DFT results

[r2SCAN meta-GGA] 4H-SiC (P63mc), Si on C's site next to Si on C's site, 4H polytype, charge 0, Cs symmetry, atom: the defect's Si, with 4 Si as neighbours: on-site IFC along the stiffest principal axis (rest of the lattice fixed) = 29.9 eV/Å², on-site force constant along the intermediate principal axis (all other atoms fixed) = 27.8 eV/Å², on-site IFC (softest axis, other atoms fixed) = 24.2 eV/Å²